Simulation summary

r2SCAN predicts that vacancy-mediated migration of Ca in Mo₃Si (trimolybdenum silicide) (space group No. 223) (Mo-site species + V_Mo pair, chemical-potential range cut off by elemental precipitation or spontaneous vacancies, stability against other compounds not imposed) (remark: this method missed its lab check; diffusion in real samples may be far faster) has a Q with thermal equilibrium vacancies (Mo-rich limit) of 4.86 eV and a Q with thermal equilibrium vacancies (Si-rich limit) of 4.42 eV.
PBEsol on r2SCAN geometries gives vacancy-mediated migration of Cr in RuAl (ruthenium monoaluminide) (space group No. 221) (Al-site species + V_Al pair, chemical-potential range cut off by elemental precipitation or spontaneous vacancies, stability against other compounds not imposed) (remark: the same calculation in r2SCAN missed its lab check; the vacancy wasn't relaxed in its final electronic state; diffusion in real samples may be far faster) a Q with thermal equilibrium vacancies (Ru-rich limit) of 6.06 eV and a Q with thermal equilibrium vacancies (Al-rich limit) of 7.31 eV.
r2SCAN gives vacancy-mediated migration of Ni in RhAl (rhodium aluminide) (space group No. 221) (Al-site species + V_Al pair, chemical-potential range cut off by elemental precipitation or spontaneous vacancies, stability against other compounds not imposed) (remark: this method missed its lab check; diffusion in real samples may be far faster) a Q with thermal equilibrium vacancies (Rh-rich limit) of 2.75 eV and a Q with thermal equilibrium vacancies (Al-rich limit) of 4.53 eV.
optB86b-vdW on r2SCAN geometries predicts that Ca migration by the vacancy mechanism in RuSi (space group Pm-3m) (on Si's site, paired with a vacancy of Si, rich limits set by the pure elements or spontaneous vacancies, ignoring other compounds) (remark: the same calculation in r2SCAN missed its lab check; may not be converged with the cell's size; diffusion in real samples may be far faster) has a Q with thermal equilibrium vacancies (Ru-rich limit) of 2.47 eV and a Q with thermal equilibrium vacancies (Si-rich limit) of 3.07 eV.
RPBE on r2SCAN geometries predicts that Os migration by the vacancy mechanism in HfN (space group Fm-3m) (on N's site, paired with a vacancy of N, rich limits set by the pure elements or spontaneous vacancies, ignoring other compounds) (remark: the same calculation in r2SCAN missed its lab check; diffusion in real samples may be far faster) has a Q with thermal equilibrium vacancies (Hf-rich limit) of 2.83 eV and a Q with thermal equilibrium vacancies (N-rich limit) of 3.59 eV.
PBEsol on r2SCAN geometries predicts that vacancy-mediated migration of Cu in Ru₂Al₃ (space group No. 139) (Ru-site species + V_Ru pair, chemical-potential range cut off by elemental precipitation or spontaneous vacancies, stability against other compounds not imposed) (remark: the same calculation in r2SCAN missed its lab check; an upper bound; diffusion in real samples may be far faster) has a Q with thermal equilibrium vacancies (Ru-rich limit) of 5.39 eV and a Q with thermal equilibrium vacancies (Al-rich limit) of 3.72 eV.
RPBE on r2SCAN geometries predicts that vacancy-mediated migration of Zr in Nb₂N (niobium subnitride) (space group No. 162) (Nb-site species + V_Nb pair, chemical-potential range cut off by elemental precipitation or spontaneous vacancies, stability against other compounds not imposed) (remark: the same calculation in r2SCAN missed its lab check; diffusion in real samples may be far faster) has a Q with thermal equilibrium vacancies (Nb-rich limit) of 5.63 eV and a Q with thermal equilibrium vacancies (N-rich limit) of 4.41 eV.
PBEsol on r2SCAN geometries predicts that vacancy-mediated migration of K in Zr (zirconium) (space group No. 194) (occupying the Zr lattice site, associated with a missing Zr atom) (remark: the same calculation in r2SCAN missed its lab check on differences between solutes) has an E_a for diffusion, equilibrium c_v of 2.52 eV and an extrinsic diffusion activation energy (fixed vacancy concentration) of 0.34 eV.
r2SCAN gives vacancy-mediated migration of Os in MoP (molybdenum monophosphide) (space group No. 187) (P-site species + V_P pair, chemical-potential range cut off by elemental precipitation or spontaneous vacancies, stability against other compounds not imposed) (remark: this method missed its lab check; an upper bound; diffusion in real samples may be far faster) a Q with thermal equilibrium vacancies (Mo-rich limit) of 3.07 eV and a Q with thermal equilibrium vacancies (P-rich limit) of 4.49 eV.
r2SCAN gives vacancy-mediated migration of Pt in OsAl (space group No. 221) (Os-site species + V_Os pair, chemical-potential range cut off by elemental precipitation or spontaneous vacancies, stability against other compounds not imposed) (remark: this method missed its lab check; an upper bound; diffusion in real samples may be far faster) a Q with thermal equilibrium vacancies (Os-rich limit) of 4.36 eV and a Q with thermal equilibrium vacancies (Al-rich limit) of 3.48 eV.